- Hf2ZrNbN4 (Cmmm), neutral N vacancy (next to 4 Hf, 1 Nb and 1 Zr), 32-atom cell: GGA-PBEsol density of states within about 0.4 eV of the Fermi level 0.345 states/eV per atom
- Cd5S2SeTe2 (11-20) surface (R3m, No. 160), 4.3 Å film: SevenNet-l3i5 (machine-learned potential) surface energy 0.2 J/m2
- Sn2RhVTe6, two-dimensional crystal: optB88-vdW net magnetic moment 0.2 μB/atom
- Hg2ZnTe3 (010) surface (Imm2, No. 44), 6.7 Å film: HSE06 hybrid DFT calculated band gap 1.7 eV
- In2SbAs (P-4m2), Sn substituting for In, 1 in 16: PW91 (remark: doubtful: it includes the strain energy of another functional's geometry) substitution energy 0.3 eV
- Hf4CN3 (11-20) surface (R-3m, No. 166), 6.4 Å film: revPBE calculated band gap 0.0 eV
- antifluorite magnesium stannide, Al_{Sn} center, 1 in 8: SCAN density of states within about 0.4 eV of the Fermi level 0.151 states/eV per atom
- strontium copper tellurate (Sr2CuTeO6) (I4/m, No. 87), N_{O} center (5-fold site), 16.7% N: GGA-PBEsol lattice constant a 5.755 Å, lattice constant c 7.663 Å, mean distance from the doped site to its nearest neighbour 1.840 Å, change in volume per atom 1.403 %
- GeAsSe (Pnna, No. 52), two-dimensional crystal, 1 layer: HSEsol calculated smallest direct gap 2.787 eV
- SnGeS4 (P2/m, No. 10), two-dimensional crystal, 1 layer: r2SCAN meta-GGA ionization energy 6.8 eV
- PZO (PbZrO3) (P4mm, No. 99): HSE06 hybrid DFT calculated band gap 3.2 eV
- Pb2STe (R-3m, No. 166): SevenNet-l3i5 (machine-learned potential) formation energy -0.5 eV/atom
- Ce3ZrO8 (Pm-3m): RPBE (remark: doubtful) mean electron effective mass 6.22 m_e
- CrNbS4 (Cm, No. 8), two-dimensional crystal, 1 layer: GGA-PBE (remark: doubtful: it includes the strain energy of another functional's geometry) formation energy -0.8 eV/atom
- CaCuP (P63/mmc), Au substituting for Cu, 1 in 8: SevenNet-l3i5 (machine-learned potential) substitution energy 0.0 eV
- PtNiSi2 (Pmn21), (100) surface, 3.5 Å film: GGA-PBEsol mean distance to the nearest neighbour 2.239 Å, distance between the film's outermost nuclei 1.787 Å, shortest distance between two atoms 2.193 Å